| formula | space group | functional | result |
|---|---|---|---|
| RhTa<sub>2</sub>S<sub>6</sub> | C2/m | r2SCAN+rVV10 | exfoliation energy per unit area 22.9 meV Å⁻²; exfoliation energy 74 meV atom⁻¹; single-layer electronic density of states at the Fermi energy 0.21 per eV per atom; work function W of the 2D sheet 6.14 eV; geometric thickness of one layer (without vdW radii) 3.65 Å |
| CuF<sub>3</sub> | C2/m | r2SCAN+rVV10 | exfoliation energy per unit area 14.4 meV Å⁻²; exfoliation energy 39 meV atom⁻¹; ionization potential (IP) of the isolated layer 10.15 eV; χ (monolayer) 8.38 eV |